B3As2Sb (#44), uniaxial strain ε = -1.5% along [010] / TM / E_strained − E_unstrained 2.948 meV/atom / uniaxial stress (+ tensile, − compressive) -4.258 GPa
Al3BN4 (#215), biaxially strained by +1% in the (110) plane / PET-OMat-S (machine-learned potential) / E_strained − E_unstrained 3.133 meV/atom / ⟨σ∥⟩ (tension positive) 5.149 GPa
Pb4CdSTe4 (R-3m), +2% uniaxial strain along [1-100] / MACE-MPA-0 (machine-learned potential) / E_strained − E_unstrained 1.508 meV/atom / uniaxial stress (+ tensile, − compressive) 0.724 GPa
tungstenite (WS2) (#194), [11-20], [0001] shear strain component = +2.25% / rVV10 / E_strained − E_unstrained 0.418 meV/atom / τ 0.313 GPa
BiSAt (#11), uniaxial strain ε = +3% along [100] / PET-MAD-S 1.6+D3(BJ) (machine-learned potential) / E_strained − E_unstrained 1.008 meV/atom / uniaxial stress (+ tensile, − compressive) 0.298 GPa
In2GaAsPSb (Cm), +1.12% shear strain between [100] and [010] / r2SCAN / E_strained − E_unstrained 0.274 meV/atom / τ 0.283 GPa
SnB2TiS6 (#148), biaxially strained by +0.5% in the (0001) plane / PBEsol / E_strained − E_unstrained 0.334 meV/atom / ⟨σ∥⟩ (tension positive) 0.550 GPa
zinc-blende AlP (F-43m), +1% biaxial strain in the (110) plane / r2SCAN / E_strained − E_unstrained 2.405 meV/atom / ⟨σ∥⟩ (tension positive) 1.883 GPa